A P(As) center (site 2 of 2) in In7As4Sb3 (space group R3, no. 146) (1 in every 8 substituted) was studied in MS-PBEl, where its calculated E_gap (HOMO-LUMO) equals 0.000 eV. Within r2SCAN, Mg3Ir2PtIn3 intermetallic (space group P-62m, no. 189) is found to have a density of states within about 0.2 eV of the Fermi energy of 0.414 states/eV per atom. Within HSE06, K substituting for Ba (10-fold site) in Ba2V3O9 (space group P21) (1 in 4) (remark: doubtful) is found to have a calculated largest gap near EF of 1.981 eV. Within r2SCAN+SOC, a (100)-oriented surface of Au2CuSn3 intermetallic (space group C2/m, no. 12) (19.5 Å thick) (remark: doubtful: it includes the strain energy of another functional's geometry) is found to have a surface formation energy of 0.87 J m-2. Hf2Ti2C3N (space group R-3m) was studied in r2SCAN, where its density of states within about 0.4 eV of the Fermi energy equals 0.226 states/eV per atom. Pd6In5Sn3 intermetallic (space group Cm, no. 8) was studied in r2SCAN, where its density of states within about 0.4 eV of the Fermi energy equals 0.367 states/eV per atom and its mixing energy relative to Pd3In4 and Pd3Sn4 in the C2/m structure equals -12.63 meV/atom. hafnium aluminum carbide (Hf3AlC) (space group Cmcm, no. 63) was studied in PET-OMat-S (machine-learned potential), where its shear modulus (VRH average) equals 83.99 GPa, its isotropic Young's modulus in the Voigt–Reuss–Hill (VRH) scheme equals 209.4 GPa, its highest Γ-point phonon frequency of the simulation cell equals 577.6 cm⁻¹, its Poisson's ratio (Voigt–Reuss–Hill average) equals 0.247, its vL (polycrystal) equals 4.773 km/s and its vt (polycrystal) equals 2.768 km/s. Within N12, a neutral Tl vacancy in Na2TlInS4 (space group P2/m) (32-atom cell) is found to have a calculated largest gap near EF of 0.979 eV and a calculated E_gap (HOMO-LUMO) of 0.000 eV.